Calculations on an isolated Au adatom at the A step of stepped Ni(111) (square microfacet) with RPBE yield a nearest-neighbor Ni distance at the step foot of 2.63 Å, a Bader charge at the foot of the step of -0.33 e and a magnitude of the Hirshfeld-partitioned spin moment at the step foot of 0.02 μ_B.